Calculated properties

- Ga5As2Sb3 (I-4m2), +2.4% uniaxial strain along [110]: MACE-MPA-0+D3(BJ) (machine-learned potential) elastic strain energy 2.000 meV atom⁻¹, applied uniaxial stress (σ > 0 for tension) 1.051 GPa